Simulation summary

formula	symmetry	method	remark	energy of mixing from CsNaPH and CsKPH in the P3m1 structure [meV/atom]
Cs3 H3 K2 Na1 P3	#146	r2SCANh	doubtful: it includes the strain energy of another functional's geometry	-0.837